Hf3Se6Te2Ti (space group #10), V_Se[0] (next to 2 Hf and 1 Ti), 24-site supercell
functional: HSE06+D3(BJ)
density of states within about 0.4 eV of the Fermi energy: 0.162 states/eV per atom

N6TiVW4 (space group #6), S_N (site 4 of 6), 1 out of 12
functional: HSEsol
density of states within about 0.4 eV of the Fermi energy: 0.348 states/eV per atom

Cu2VS4 (space group P-42m)
functional: rev-vdW-DF2
density of states within about 0.4 eV of the Fermi energy: 0.642 states/eV per atom

As2CoZr6 (space group #157), V_As[0], 27-site supercell
functional: DFT (PBEsol)
density of states within about 0.4 eV of the Fermi energy: 0.970 states/eV per atom

Al3CuNi2 (space group #11), O_i[0], 24-site supercell
functional: AM05
density of states within about 0.4 eV of the Fermi energy: 0.295 states/eV per atom

RhTa2V (space group #131), Sc_Ta, 1 out of 16
functional: SG4
density of states within about 0.4 eV of the Fermi energy: 0.843 states/eV per atom

AlAs2In (space group #38), Pb_In (8-fold site), 1 out of 12
functional: MS-PBEl
density of states within about 0.4 eV of the Fermi energy: 0.309 states/eV per atom

AsBiSb2Sc4 (space group #10)
functional: HSE12
density of states within about 0.4 eV of the Fermi energy: 0.101 states/eV per atom

CFe2PSc (space group #63), Zr_Sc, 1 out of 6
functional: DFT (LDA)
density of states within about 0.4 eV of the Fermi energy: 0.570 states/eV per atom

Al4Ba7Ge9 (space group #42), V_Ba[0] (13-fold site), 40-site supercell
functional: HISS
density of states within about 0.4 eV of the Fermi energy: 0.218 states/eV per atom

MoNb2Se8W (space group #187), F_i[0], 36-site supercell
functional: rev-vdW-DF2
density of states within about 0.4 eV of the Fermi energy: 0.263 states/eV per atom

Co2Si2Zr (space group #139)
functional: hybrid DFT (HSE06)
density of states within about 0.4 eV of the Fermi energy: 0.299 states/eV per atom
polycrystalline shear modulus in the Voigt-Reuss-Hill approximation: 136.8 GPa
Young's modulus (Voigt–Reuss–Hill average): 336.2 GPa
elastic tensor component C11: 371.1 GPa
elastic tensor component C12: 125.2 GPa
elastic tensor component C13: 122.9 GPa

Ag3Al4Ba2Ga (space group #115), Mg_Ag (4-fold site), x_Mg = 16.7%
functional: DFT (PBEsol)
density of states within about 0.4 eV of the Fermi energy: 0.568 states/eV per atom

Mo2Ta3W3 (space group #38), Nb_Ta (next to 2 Mo, 2 Ta and 4 W), 1 out of 12
functional: r2SCAN+SOC
density of states within about 0.4 eV of the Fermi energy: 0.566 states/eV per atom

Co4Mg6ScY3 (space group #8)
functional: DFT (PBEsol)
density of states within about 0.4 eV of the Fermi energy: 0.843 states/eV per atom
excess enthalpy over a mechanical mixture of Cmmm Mg3Y2Co2 and Cmmm Mg3Sc2Co2: 9.349 meV atom⁻¹

FePt4Rh5 (space group #123), Ni_Pt (site 2 of 2), x_Ni = 12.5%
functional: DFT (PBEsol)
remark: not the ground state
density of states within about 0.4 eV of the Fermi energy: 1.468 states/eV per atom
electron spin polarization in an energy window around EF: 1.17 %
total magnetization of the cell: 5.761 μB
largest on-site spin moment: 2.384 μB

Cu2Sn7Sr3 (space group #10), V_Sn[0] (site 3 of 4), 24-site supercell
functional: r2SCAN+D3(BJ)-ATM+SOC
density of states within about 0.4 eV of the Fermi energy: 0.370 states/eV per atom

InPd3Sn4Sr2 (space group #115), Pd_Sn[0] (site 3 of 3), 30-site supercell
functional: optB88-vdW
density of states within about 0.4 eV of the Fermi energy: 0.474 states/eV per atom

AlNi2Si3 (space group #20)
functional: DFT (PBEsol)
density of states within about 0.4 eV of the Fermi energy: 0.206 states/eV per atom

NOZr3 (space group #148), V_N[0], 30-site supercell
functional: DFT (PBEsol)
density of states within about 0.4 eV of the Fermi energy: 0.465 states/eV per atom

Ba5Bi2P (space group #2)
functional: DFT (PBEsol)
density of states within about 0.4 eV of the Fermi energy: 0.620 states/eV per atom

CaLa4Te5 (space group #139), La_Te[0] (next to 4 Ca and 2 La), 50-site supercell
functional: MS-PBEl
density of states within about 0.4 eV of the Fermi energy: 0.624 states/eV per atom

Rh3ScSi7 (space group #167), Zn_Si (9-fold site), 1 out of 28
functional: DFT (PBEsol)
density of states within about 0.4 eV of the Fermi energy: 0.149 states/eV per atom

A15 Mo3Si (space group Pm-3n), Co substituting for Mo, 1 in 24
functional: DFT (r2SCAN)
density of states within about 0.4 eV of the Fermi energy: 0.496 states/eV per atom
electron spin polarization in an energy window around EF: -0.94 %
total magnetization of the cell: 1.99 μB
largest on-site spin moment: 1.657 μB

Ag2ZnAsSe2S2 (space group C2)
functional: BEEF-vdW
density of states within about 0.4 eV of the Fermi energy: 0.308 states/eV per atom

TbCuSi (space group P63/mmc)
functional: DFT (r2SCAN)
density of states within about 0.4 eV of the Fermi energy: 0.565 states/eV per atom
electron spin polarization in an energy window around EF: -13.21 %
largest on-site spin moment: 6.040 μB
lab value: ordered moment = 8.7 μB (Ni2In type, for Tb)

CuSbSn (space group #156), Sn_i[0], 27-site supercell
functional: optB88-vdW
density of states within about 0.4 eV of the Fermi energy: 0.447 states/eV per atom

SnTi3 (space group #223), Ti_Sn[0], 32-site supercell
functional: DFT (r2SCAN)
density of states within about 0.4 eV of the Fermi energy: 1.369 states/eV per atom

AgAuIn (space group #107), Ag_Au[0], 27-site supercell
functional: v2-sregTM
density of states within about 0.4 eV of the Fermi energy: 0.327 states/eV per atom

CuPdZn2 (space group #123), Cu_Zn[0], 32-site supercell
functional: DFT (LDA)
density of states within about 0.4 eV of the Fermi energy: 0.336 states/eV per atom

HgPb2Sn3Te6 (space group #2)
functional: TM
density of states within about 0.4 eV of the Fermi energy: 0.321 states/eV per atom

ZnIn5Te8 (space group C2), neutral In vacancy (site 2 of 4), 28-atom cell
functional: r2SCAN+D3(BJ)
density of states within about 0.4 eV of the Fermi energy: 0.285 states/eV per atom